Computed values

* unsupported (110) nanosheet comprising 8 cationic layers of m-HfO2 (P21/c), clean film held at +3% biaxial lattice strain: r2SCAN+rVV10 (remark: not checked against measurements) σ_11 for bulk material strained to match the film (axis 1 along the 5.41 Å in-plane cell edge, tension positive) 8.88 GPa, transverse in-plane stress in an equally strained bulk crystal (⊥ to the cell's 5.41 Å side, tension taken as positive) 12.03 GPa, magnitude of the in-plane shear stress along the 5.41 Å cell edge in the bulk crystal at the same strain 0.33 GPa, in-plane surface stress τ in the direction of the 5.41 Å cell vector (positive in tension) -1.19 N/m, transverse surface stress (90° to the 5.41 Å cell axis, tensile > 0) 1.17 N/m, magnitude of the surface shear stress along the 5.41 Å cell edge 0.21 N/m